Simulation summary

Task: estimate the r²SCAN+rVV10 result for polar orthorhombic (Pca21) Hf0.5Zr0.5O2 with Y on 12.5% of the cation sites and Nb on 12.5% of the cation sites (stress-free, one quasi-random Hf12Zr12Y4Nb4O64 cell, uniform polarization reversal with oxygen crossing the cation planes, through Pbcm) (remark: this method missed its lab check; real films switch at far lower fields).
Answer: forward intrinsic coercive field (maximum-slope estimate from the switching path) 14.6 MV/cm and backward intrinsic coercive field (maximum-slope estimate from the switching path) 14.9 MV/cm

Task: estimate the HSE06 hybrid DFT result for interstitial H near the Si3N4/Al0.25Ga0.75N interfaces on both polar faces (1.2 Å into the Al0.25Ga0.75N from interface 1, the metal face, (0001), of Al0.25Ga0.75N against Si3N4, bonded to 1 N at charge +1, bonded to 2 Al + 1 Ga at charge -1) (remark: one site in one model; its depth differs with its charge).
Answer: total spin moment in charge state -1 0.00 Bohr magnetons, minimum bond length at the H atom (H–Al bond), charge state -1 1.752 angstrom and IAO charge of the H atom, charge state -1 -0.29 e

Q: What does r²SCAN+rVV10 give for an F atom (bonded to C; one of 5 alike) of intact adsorbed hexafluoroacetylacetone (enol) on bare monoclinic ZrO2(-111) (coverage 0.75 per nm²) (remark: at best metastable, as a reacted form is lower)?
A: The bonded F–C distance is 1.34 angstrom and the z − z(top heavy atom of the adsorbate-free surface) is 1.8 angstrom.

Task: estimate the r²SCAN with HSE06 band edges result for the point defect Co_C in diamond (C) (remark: this method missed its lab check).
Answer: most positive stable charge 1 e and lower end of the stable charge-state range -2 e

Q: What does PBEsol with a finer k-mesh on r²SCAN+rVV10 geometries give for a shorted capacitor of polar (Pca21) Hf0.5Zr0.5O2 (001) between Mo(110) electrodes (8 cation planes thick, ordered alloy, bcc Mo strained to fit the film, abrupt single-domain model, polarization counted from cubic fluorite, with 1 O removed for each outermost cation at its top interface, polarized toward the top interface) (remark: not checked against measurements; includes any change in the interface's reconstruction)?
A: The relative formation energy ΔE_f (stoichiometric interface as zero, O2 reservoir at 0 K, uncorrected) is 4.51 eV per O removed.

Task: estimate the B3LYP-D4/C-PCM with no outer waters result for aqueous [AsO(OH)2]⁻ (trigonal pyramidal, singlet).
Answer: O–H distance for the bond involving the most positive hydrogen atom 0.974 angstrom, zero-point energy correction 73.1 kJ/mol and CN_As 3

Q: What does DFT (PBEsol) give for wurtzite-structure GaN with 8.33% of its cation sites occupied by Sc ((0001) film at -3% biaxial strain, one quasi-random Ga44Sc4N48 cell) (remark: not checked against measurements)?
A: The open-circuit longitudinal sound velocity along the c axis is 8.14 km/s.

Q: What does r²SCAN on r²SCAN+rVV10 geometries give for the reaction B-O + HCl → B-Cl + H-O of one molecule with one B-O bond in BPSG (Si28B6P4O75 model, Si:B:P = 14:3:2) (at one 1.37 Å bond picked for a low transition state, with the attacked B bonded to 3 O, and the leaving O to 1 B and 1 Si at an angle of 118° to the bond) (remark: not checked against measurements; the glass is a bond-switching model)?
A: The pre-reactive complex energy relative to the separated reactants (free molecule and empty glass) is -0.33 eV.

Task: estimate the LAK on r²SCAN geometries result for a Ga atom (bonded to 5 O at 1.86 to 2.21 Å) in a-InGaZnO (In:Ga:Zn = 1:3:2) (defect-free, quenched sample 3) (remark: such values missed their lab check; a learned potential made the glass).
Answer: C_Q(⁷¹Ga) 13.8 MHz

Task: estimate the B2GP-PLYP-D3(BJ)//ωB97X-D3(BJ) result for the gas-phase dissociative electron attachment e⁻ + AlCl2(Me-amd) → AlCl2 + Me-amd⁻ (Me-amd: N,N'-dimethylacetamidinato) (remark: not checked against measurements).
Answer: thermodynamic energy threshold E_thr at 0 K 3.67 eV

Q: What does transition-state theory on r²SCAN-D4//PBE0-D3(BJ) give for the gas-phase reaction Ti(OMe)3(OiPr) → TiH(OMe)3 + Me2CO (remark: not checked against measurements; the saddle lies below the separated products)?
A: The log10(k∞/s⁻¹) at 200 °C is -8.1, the log10(k∞/s⁻¹) at 300 °C is -4.3 and the log10(k∞/s⁻¹) at 400 °C is -1.7.

Task: estimate the ωB97M-V with measured sublimation enthalpies and rev-vdW-DF2's formation energy of the solid result for the formation of solid IrAl from gaseous IrH(PF3)4 and AlH(CH3)2 with release of 4 PF3(g) and 2 CH4(g) (remark: this method missed its lab check).
Answer: enthalpy of reaction at 298 K -0.98 eV

Task: estimate the optB88-vdW//rev-vdW-DF2 result for the I-transfer step from adsorbed MoOI2 to the Mo(321) surface, MoOI2* → MoOI* + I* (remark: this method puts whole depositions too far uphill; a bond is so stretched that an adsorbate may be little more than its pieces).
Answer: ΔE_rxn (species adsorbed separately) -0.30 eV

Q: What does RPBE give for Mn at the Cu(111)/TaN(0001) coincidence interface with Ta-terminated WC-type TaN (one solute atom per 0.66 nm², matched at 4:3 surface cells, rotated by 30°, TaN strained by -0.6% and -0.6%) (remark: the same calculation in r2SCAN missed its lab check; an idealized interface, with no sites tried inside the TaN; the conductor would break within itself first)?
A: The Rice-Wang embrittlement energy per solute atom, signed negative for embrittlers and positive for cohesion enhancers, solute ending up on the Cu fracture surface is 0.13 eV.

Task: estimate the optB88-vdW//rev-vdW-DF2 result for C2H4 on CH/Ru(0001) at a precoverage of 9.8 CH/nm² (1.02 nm² cell) (remark: the same calculation in rev-vdW-DF2 missed its lab check on clean surfaces).
Answer: surface binding energy of the adsorbate, E_b (negative if bound) -0.95 eV and coverage-induced change in adsorption energy from the clean surface (positive if weaker) 0.33 eV

Q: What does RPBE give for Sn at the Rh Σ11 (113) symmetric tilt GB with [1-10] tilt axis (fcc) (one solute atom per 0.84 nm²) (remark: only its sign in r2SCAN was checked against measurements)?
A: The Rice-Wang change in work of separation per solute atom, solute at its most stable site on either fracture surface (negative if embrittling) is -1.21 eV.